- SnZnS2 (R3m), isolated sheet, 3-layer: rev-vdW-DF2 (remark: doubtful) EA 4.6 eV
- Sn2SSe3 (Pm), sheet, 2 layers: PBE0@PBE (remark: doubtful) EA 4.9 eV
- Al5P2As3 (Imm2), (100) surface, 5.9 Å film: HSE06@PBE EA 5.0 eV
- ZnSiN2 (R-3m), (11-20) surface, 7.1 Å film: DFT (PBE) EA 4.4 eV